Within LAK on r2SCAN geometries, an O atom (neighbours Ga at 1.83 Å (which has 4 O), Zn at 1.95 Å (4 O), In at 2.21 Å (6 O), Zn at 2.26 Å (4 O); 2.95 Å from the defect) at an O vacancy (charge 0; the missing O was bonded to 1 In, 1 Ga and 1 Zn; nearest metals Ga at 1.6 Å, Zn at 1.8 Å, In at 2.0 Å, Zn at 3.4 Å and Ga at 3.5 Å) in amorphous In-Ga-Zn oxide (In:Ga:Zn = 1:2:1) (remark: such values missed their lab check; a learned potential made the glass) is found to have a quadrupole coupling C_Q of ¹⁷O of 2.32 MHz and a field-gradient asymmetry η of 0.83.
Within RPBE, a single Cu adatom on one layer of pseudomorphic Cu on Co(0001) (remark: not checked against measurements; the added element's arrangement is assumed) is found to have a hopping diffusion barrier in the easiest direction of 0.042 eV.
antipolar orthorhombic Hf<sub>0.5</sub>Zr<sub>0.5</sub>O<sub>2</sub> (Pbca) with 6.25 cat.% La, 3.12 cat.% Ge and charge-compensating oxygen vacancies (1.56% of O sites) (fully relaxed Zr<sub>15</sub>Hf<sub>14</sub>La<sub>2</sub>GeO<sub>63</sub> supercell, one special quasi-random structure) was studied in GGA-PBEsol (remark: not checked against measurements), where its shortest edge of the pseudocubic cell equals 5.035 Å, its middle edge of the pseudocubic cell equals 5.094 Å and its longest edge of the pseudocubic cell equals 5.242 Å.
Within HSE, Sc<sub>Si</sub> in 4H-SiC (P6<sub>3</sub>mc) (substitutional site 2a, coordination number 4 with C ligands, mean bond length at the site 1.88 Å) (remark: not checked against measurements) is found to have a zero phonon line (electron capture at charge 0) of 2.70 eV, a relaxation energy (electron capture at charge 0) of 0.49 eV, a mean phonon energy (electron capture at charge 0) of 80 meV, a lower bound on the Huang Rhys factor (electron capture at charge 0) of 6.1, a classical barrier to nonradiative capture (electron capture at charge 0) of 2.49 eV and an emission peak if radiative (electron capture at charge 0) of 2.21 eV.
Within r2SCAN-D4/SMD//B3LYP-D4, the aqueous cleavage of the Si-O bond of Si(OH)-O at a bridgehead of the cage Si(OSiH2O)3SiH (a cluster model of SiO2) by HF2⁻ (associative pathway, 3 additional explicit waters, etchant concentration 1 mol/L) (remark: this method missed its lab check; the change with temperature is unreliable) is found to have a log10 of the Eyring rate per bond in s⁻¹ (80 °C, 1 mol/L of etchant) of 5.4.
gaseous VO(OiPr)2⁻ (triplet, anion of: diisopropoxooxovanadium) was studied in B2GP-PLYP-D3(BJ)//ωB97X-D3(BJ) (remark: the singlet is spin-contaminated, so the true gap may differ much), where its electronic energy of the singlet relative to the triplet equals 0.26 eV.
Within ωB97M-V//ωB97X-D3(BJ), the dissociative attachment process e + ReO<sub>3</sub>H → H + ReO<sub>3</sub>⁻ in the gas phase (remark: not checked against measurements) is found to have a thermochemical threshold energy at 0 K of -0.17 eV.
Within ωB97M-V//ωB97X-D3(BJ), gaseous WCl5(NEtMe) (name: pentachloro(ethylmethylamido)tungsten) is found to have a W 5d share of the extra electron's orbital in the relaxed anion of 68 %, a Cl 3p share of the extra electron's orbital in the relaxed anion of 26 % and a root-mean-square radius of the extra electron's orbital in the relaxed anion of 1.7 Å.
Within r2SCAN with HSE06 band edges, Ir<sub>Si</sub> in low quartz (SiO<sub>2</sub>) (μ<sub>i</sub> = μ<sub>i</sub>(pure element) for every species) (remark: not converged with the cell's size; not checked against measurements) is found to have a formation energy with Fermi level in mid gap of 10.27 eV and a most stable charge with Fermi level in mid gap of 0.00 e.
the polar Pca2₁ phase of HfO<sub>2</sub> with 25 cat.% Sn (zero stress, single Hf<sub>24</sub>Sn<sub>8</sub>O<sub>64</sub> SQS, homogeneous polarization switching via the tetragonal phase) was studied in HSE06 on r2SCAN+rVV10 geometries (remark: the tetragonal structure is distorted), where its calculated band gap (at the transition state) equals 5.07 eV.
An O atom (bonded to 1 In, 1 Ga and 2 Zn; 4.00 Å from the defect) at interstitial H (charge -1; as a hydroxyl; nearest metals Zn at 2.2 Å, Zn at 2.3 Å, In at 2.5 Å, In at 2.6 Å and In at 2.7 Å) in a-InGaZnO<sub>4</sub> (cooling rate 270 K/ps) was studied in r²SCAN (remark: not checked against measurements; a learned potential made the glass; metals trap two of the electrons, and in HSE06 such forms are almost never as stable as charge +1; includes a lasting rearrangement of the glass; without the cell's charged background, about 0.2 eV higher per unit of positive charge; with the core hole its sign may differ), where its initial-state O 1s binding-energy shift (relative to its element's mean in the defect-free film) equals -0.51 eV and its initial-state O 1s binding-energy shift (relative to the same atom without the defect) equals -0.76 eV.
A vacancy of Ga next to a vacancy of P in zinc-blende GaP (F-43m) (charge -1, spin 1/2, about Cs symmetry) was studied in PBEsol on HSE06 geometries (remark: this charge is never the stable one), where its net spin on all the Ga atoms equals 0.71 electrons and its net spin on all the P atoms equals 0.29 electrons.
Within RPBE, a threefold-coordinated Si atom bonded to two O and one Si near the interface of SiO<sub>2</sub> on Si<sub>0.75</sub>Ge<sub>0.25</sub>(110) strained to the in-plane lattice constant of Si (1.4 Å into the amorphous SiO2 from interface 1, total charge 0, reaction: Si-H → bare Si + H on a nearby anion) (remark: one path at one site in one model; the same calculation in HSE06 missed its lab check) is found to have a forward barrier of 3.11 eV, a reverse barrier of 0.87 eV and a reaction energy (final less initial state) of 2.24 eV.
TiCl4 adsorbed on a full inhibitor layer of acetic acid (bound by AcOH + NH2* → C2H3O2* + NH3; 4.3 per nm²), less one molecule per cell, on amorphous Si<sub>3</sub>N<sub>4</sub> film surface with NH<sub>2</sub> and NH site densities of 4.3 and 4.3 nm⁻², respectively (1.16 nm² periodic slab model) was studied in transition-state theory on r2SCAN+rVV10 (remark: not checked against measurements; one patch of a glass that a learned potential made; the slab has a lower form; with estimated vibrations), where its Arrhenius activation energy of molecular desorption (250 °C) equals 1.46 eV, its log10 of the prefactor of molecular desorption in s⁻¹ (250 °C) equals 17.4, its log10 of the rate constant of molecular desorption in s⁻¹ (150 °C) equals 0.0, its log10 of the rate constant of molecular desorption in s⁻¹ (250 °C) equals 3.3 and its log10 of the rate constant of molecular desorption in s⁻¹ (350 °C) equals 5.6.
a single gas-phase pair of neutral Ag and Lu atoms (lowest-lying state found, unrestricted orbitals) was studied in scalar-relativistic Hartree-Fock (remark: unlike r2SCAN's), where its net number of unpaired spins (0.8 Å apart) equals 4, its net number of unpaired spins (1.8 Å apart) equals 2 and its net number of unpaired spins (2 Å apart) equals 2.
tetragonal (P42/nmc) HfO2 with Y on 6.25% of the cation sites and compensating vacancies on 1.56% of the O sites (clamped to the polar phase's (111) plane at +1% biaxial strain, in its own lowest orientation, one quasi-random Hf30Y2O63 cell) was studied in GGA-PBEsol (remark: the same calculation in r2SCAN+rVV10 missed its lab check; the tetragonal cell is distorted, and is tetragonal only on average), where its mean static permittivity (at fixed strain) equals 51.1, its static permittivity normal to the film (at fixed strain, with its fourfold axis at about 55° to the film's normal) equals 32.3, its lowest principal static permittivity (at fixed strain) equals 20.2, its middle principal static permittivity (at fixed strain) equals 39.3 and its highest principal static permittivity (at fixed strain) equals 93.6.
Within ωB97X-D3(BJ), the saddle point for the gas-phase BCl<sub>3</sub> + AlI<sub>3</sub> → BCl<sub>2</sub>I + AlClI<sub>2</sub> ligand-exchange reaction (elementary reaction 1 of 2 in the spin-singlet route) is found to have a B-Cl distance (bond that the reaction breaks) of 1.85 Å, a B-Cl Mayer bond order (bond that the reaction breaks) of 0.96, a Al-I distance (bond that the reaction breaks) of 2.50 Å, a Al-I Mayer bond order (bond that the reaction breaks) of 0.99, a B-I distance (bond that the reaction forms) of 2.81 Å and a B-I Mayer bond order (bond that the reaction forms) of 0.34.
Within LDA, SrO (halite structure) (stress-free, space group Fm-3m, pseudocubic axes a ≤ b ≤ c) (remark: this method missed its lab check) is found to have a lattice constant a of 5.069 Å, a lattice constant b of 5.069 Å, a lattice constant c of 5.069 Å and a volume per formula unit of 32.57 Å³.
Bis(tert-butylimido)bis(dimethylamido)molybdenum adsorbed on a full inhibitor layer of bis(dimethylamino)dimethylsilane (bound by SiMe2(NMe2)2 + H* → SiC4H12N* + C2H7N; 1.8 per nm²), less one molecule per cell, on amorphous Al<sub>2</sub>O<sub>3</sub> with 7.2 OH/nm² (1.11 nm² periodic slab model) was studied in optB88-vdW//r2SCAN+rVV10 (remark: not checked against measurements; crowded by its periodic images; it binds more strongly between the inhibitors; one patch of a glass that a learned potential made; the slab has a lower form), where its molecular adsorption energy (negative if bound) equals -1.63 eV.
the reaction of adsorbed cyclo[C(CHCH<sub>2</sub>)CHCHCHCHCH] with adsorbed O to adsorbed cyclo[C(CHCH)CHCHCHCHCH] and OH on Mo(111) was studied in rev-vdW-DF2, where its C-H distance in the transition state (breaking bond) equals 1.53 Å, its H-O distance in the transition state (forming bond) equals 1.22 Å, its magnitude of the transition state's imaginary frequency (rigid slab) equals 1419 cm-1, its net Bader charge on the adsorbate in the transition state equals -2.39 e and its zero-point correction to the forward barrier equals -0.17 eV.
a single gas-phase pair of neutral B and Cl atoms (lowest state found, E<sub>int</sub>/V<sub>nn</sub>, with V<sub>nn</sub> the nuclear repulsion energy) was studied in scalar-relativistic r2SCAN (remark: not checked against measurements), where its screening function (0.3 Å apart) equals 0.226, its screening function (0.35 Å apart) equals 0.183, its screening function (0.4 Å apart) equals 0.150, its screening function (0.45 Å apart) equals 0.123, its screening function (0.5 Å apart) equals 0.103 and its screening function (0.6 Å apart) equals 0.0762.
Within RPBE, diffusion of the interstitial H along the (211) twin boundary in θ-CuAl2 (remark: not checked against measurements) is found to have a migration barrier (along [01-1]) of 0.48 eV, a migration barrier (in the plane, perpendicular to [01-1]) of 0.48 eV, a migration barrier in the easiest direction minus the bulk's of 0.36 eV and a migration barrier in the easiest direction minus the bulk's, plus the segregation energy of 0.31 eV.
Within r²SCAN, interstitial Al in Al2La (Fd-3m) (remark: not checked against measurements) is found to have an effective formation energy (stoichiometric crystal at 300 °C) of 2.86 eV.
La_Rh at the (111) CTB in Rh (Fm-3m) was studied in PBEsol on r2SCAN geometries (remark: not checked against measurements), where its segregation energy (on the site nearest the fault plane, negative if bound) equals -0.031 eV and its segregation energy (on the lowest site near the fault, negative if bound) equals -0.140 eV.
Within PBEsol on r2SCAN+rVV10 geometries, a self-standing CeO<sub>2</sub>(100) film of 6 cationic layers derived from the bulk Fm-3m fluorite structure (4 H<sub>2</sub>O adsorbed on each surface per 29 Å² cell) (remark: not checked against measurements; some molecules are loosely bound and turn easily; sensitive to the arrangement of H) is found to have a magnitude of the difference between its faces' vacuum levels of 0.00 eV.
a single Xe atom on a pristine freestanding hexagonal SiO<sub>2</sub> bilayer (at the physisorption minimum) was studied in r2SCAN+rVV10, where its distance from the sheet's mid-plane equals 4.93 Å, its Bader charge of Xe equals 0.01 e, its shortest distance from the guest Xe to the sheet's O equals 3.80 Å, its largest displacement of an atom of the sheet equals 0.05 Å and its net spin moment equals 0.00 μB.
Within transition-state theory on r2SCAN+rVV10, the reaction Si-O + H2O → Si-OH + H-O of one molecule with one Si-O bond in a-CaMgSi<sub>2</sub>O<sub>6</sub> (for a representative 1.59 Å bond between the Si under attack (bound to 4 O) and the leaving-group O (bound to 1 Si and 2 Ca, at 129° and 130° to the bond)) (remark: not checked against measurements; a learned potential made the glass; other bonds change too; the search is unsure in glasses with a metal; the highest of 2 saddles; the attacked bond doesn't fully break; a higher saddle may lie on the way; no tunnelling or back reaction) is found to have a log10 of the rate per bond in s⁻¹ (in equilibrium with the gas at 1 bar, 400 °C) of -1.5 and a log10 of the rate per bond in s⁻¹ (in equilibrium with the gas at 1 bar, 900 °C) of 1.3.
the gas-phase dissociative ionization e⁻ + AlCl(NMe2) → Al(NMe2) + Cl⁺ + 2 e⁻ was studied in ωB97M-V//ωB97X-D3(BJ) (remark: not checked against measurements), where its thermochemical threshold energy at 0 K equals 16.18 eV.
The reaction SiMe3(NMe2) → SiMe3* + NMe2* (SiMe3(NMe2) = (dimethylamino)trimethylsilane) on clean Cu(100) (1.01 nm² periodic slab model) was studied in optB88-vdW//r2SCAN+rVV10 (remark: r2SCAN+rVV10 missed its lab check on barriers; a lower path may exist), where its activation barrier (from the adsorbed state) equals 1.82 eV and its transition-state energy (relative to the separated reactants) equals 0.92 eV.
Within r2SCAN+rVV10//rev-vdW-DF2, CHNH* → HCN* + H* on Si-terminated TiSi(210) (b < c < a) (remark: the same calculation in rev-vdW-DF2 missed its lab check) is found to have an activation barrier from the adsorbed reactant of 1.34 eV.
Within RPBE, S at the Rh/TaN coincidence phase boundary, (111) plane of Rh against the N-terminated (0001) plane of WC-type TaN (solute coverage 1 atom per 1.00 nm², 16:13 coincidence cell, 13.9° rotation, TaN strained 1.5% and 1.5%) (remark: the same calculation in r2SCAN missed its lab check; an idealized interface, with no sites tried inside the TaN; the fracture surfaces are metastable) is found to have a Rice-Wang change in the work of separation per solute atom (negative if embrittling) (solute on the Rh fracture surface) of -1.97 eV.
Within r2SCAN+rVV10//rev-vdW-DF2, orthorhombic Co<sub>2</sub>P (remark: only collinear orders in a small cell were searched) is found to have a net magnetic moment per formula unit of 0.00 μB and a largest atomic moment of 1.16 μB.